DFT results

According to revTPSS, cubic perovskite lead metastannate [Pm-3m, no. 221] (P = 5 GPa) has a Poisson's ratio (Hill) of 0.286, a polycrystalline longitudinal sound velocity of 5.820 km s⁻¹, an aggregate shear-wave velocity V$_{S}$ of 3.188 km s⁻¹ and a Debye temperature derived from elastic moduli of 447.8 K.
At the DFT (PBEsol) level, Cu$_{3}$AgBr$_{4}$ [P-43m, no. 215] shows a calculated band gap of 0.3 eV.
According to MACE-MPA-0 (machine-learned potential), MgHgSe2 [R3m] (-0.8% biaxial strain in the (0001) plane) has an atomic volume of 29 Å³/atom.
At the MACE-MPA-0 (machine-learned potential) level, Ir$_{4}$Mn$_{3}$Al [Im-3m, no. 229] shows an enthalpy of formation of -0.4 eV per atom.
According to PET-OMAD-S (machine-learned potential), Hf$_{3}$Ge$_{3}$N$_{8}$ [R-3m, no. 166] has an atomic volume of 12 Å³/atom.
At the DFT (PBEsol) level, MnPtPdNi [Pmmm, no. 47] shows a magnetization M of 1.2 μB/atom.
According to DFT (PBE), Cs$_{2}$MnSnTe$_{4}$ [Fddd, no. 70] (+3.6% axial strain along [010] at fixed cross-section) has a magnetization M of 0.6 μB/atom.
According to DFT (PBEsol), ScSi$_{2}$TaO$_{8}$ [I-4m2, no. 119] has a G$_{VRH}$ of 111.0 GPa, a polycrystalline Young's modulus (Hill) of 287.3 GPa, an elastic constant C$_{11}$ of 423.6 GPa, an elastic constant C$_{12}$ of 80.87 GPa and an elastic constant C$_{13}$ of 153.5 GPa.
At the MACE-MPA-0 (machine-learned potential) level, Sr2TiRuO6 [I4/m] (remark: without LO-TO splitting) shows a highest optical phonon frequency at Γ of 697 cm⁻¹.
According to PBEsol+SOC, YPb$_{3}$ [Pm-3m, no. 221] (remark: doubtful) has an electronic density of states near the Fermi level (within about 0.2 eV) of 0.578 states/eV per atom and an average Fermi velocity of 5.066 10⁵ m/s.
According to DFT (PBEsol), RbCl$_{3}$ [I4/mmm, no. 139] (remark: doubtful) has a c of 11.84 Å.
According to HSE06 hybrid DFT, alpha-aluminium fluoride [R-3c, no. 167] has a calculated minimum vertical band gap of 9.940 eV. Experiment gives it a band gap of 11.0 eV (approximate value).